Task: estimate the r2SCAN+rVV10, against HSE06's band edges result for a Li substitutional on Be in MgZnBeTe3 (space group P3_1).
Answer: depth of the impurity acceptor level above the top of the valence band 0.33 eV and deepest defect transition level, from the nearer of the VBM and CBM 0.33 eV

Task: estimate the r²SCAN result for a (210) slab of TaNb (space group P4/nmm).
Answer: WF 4.02 eV

Task: estimate the r2SCAN+D4 result for Li5BiTe (space group P63/mmc).
Answer: net magnetic moment μ 0.00 μB per atom

Q: What does r²SCAN give for lithium strontium orthosilicate (Li2SrSiO4) (space group P3_121)?
A: The heat of formation is -2.90 eV atom⁻¹.

Task: estimate the HSE06 result for half-Heusler ZrCoSb (space group F-43m).
Answer: calculated VBM–CBM gap 1.58 eV

Task: estimate the r²SCAN result for Sm18Si4As17 (space group R-3m).
Answer: heat of formation -1.59 eV atom⁻¹

Q: What does the RPA on formation and cohesion (on r2SCAN's orbitals) give for LiPt3 (space group Pm-3m)?
A: The RPA energy of formation ΔEf is -0.39 eV atom⁻¹ and the E_coh (RPA) is 4.94 eV atom⁻¹.

Task: estimate the r²SCAN result for V5O4 (space group C2/m).
Answer: average volume per atom 10.0 Å3/atom